Calculated properties

amorphous InGaZnO4 of low density (4.75 g/cm³), Zn atom (bonded to 4 O; 3.08 Å from the defect) at an O vacancy (charge 0; the missing O was bonded to 1 In and 3 Zn; nearest metals Zn at 1.6 Å, In at 1.6 Å, Zn at 2.3 Å, Zn at 3.0 Å and Zn at 3.1 Å) by DFT-r2SCAN (remark: not checked against measurements; a learned potential made the glass; includes a lasting rearrangement of the glass; with the core hole its sign may differ) → initial-state contribution to the Zn 1s binding energy shift from the average over Zn atoms in the defect-free film -0.02 eV, change in the atom's initial-state Zn 1s binding energy on introducing the defect 0.00 eV